DFT results

PBE predicts that IrRu [Cmmm] has a magnetic moment of 0.44 Bohr magnetons per atom.

PBE predicts that ZrTaCSi [R3m] has a V/N of 15.1 Å³ per atom.

PBE predicts that a nanosheet of HgCl2 has a lowest q = 0 optical phonon frequency ν_opt (minus sign if imaginary) of 11.21 cm^-1.

LDA gives AgLi4Cl5 [R-3m] (-1% strain applied along the [11-20] axis) an E_strained − E_unstrained of 0.275 meV per atom and an applied uniaxial stress (σ > 0 for tension) of -0.528 GPa.

GLLB-SC predicts that ZnCs2S2 [Ibam] (+4.5% (001) biaxial strain) has a calculated smallest direct gap of 5.473 eV.

r2SCAN predicts that TiSi2O6 [C222] (+1.5% biaxial strain parallel to (001), zero out-of-plane strain) has an orientationally averaged effective hole mass (harmonic average) of 2.222 m0, an E_strained − E_unstrained of 4.681 meV per atom and a mean in-plane stress (negative in compression) of 3.550 GPa.

PBE0 gives Ga3As2Sb [I-4m2] a calculated smallest direct gap of 1.480 eV.

PBE predicts that Zn4SSeTe2 [R3m] has a mass density of 5.078 g/cm^3, an average nearest-neighbour interatomic distance of 2.501 Å, a lattice parameter along the a axis of 4.174 Å, a cell parameter along the c axis of 40.82 Å and an average distance from the Zn site to its 4 nearest neighbors of 2.557 Å.

PET-MAD-S 1.6 (machine-learned potential) gives wurtzite MgTe (+2.4% biaxial strain parallel to (0001), zero out-of-plane strain) an E_strained − E_unstrained of 9.583 meV per atom and a mean in-plane stress (negative in compression) of 1.813 GPa.

PBE+rVV10L predicts that MgInS2I [P2/m] has a calculated Eg of 1.01 eV.

rVV10 gives PdSeS [Pca2_1] (-0.75% (001) biaxial strain) a lowest q = 0 optical phonon frequency ν_opt (minus sign if imaginary) of 28.79 cm^-1.

PBE predicts that AlGaP2 [P3m1] (+0.8% strain applied along the [0001] axis) has a V/N of 20.9 Å³ per atom.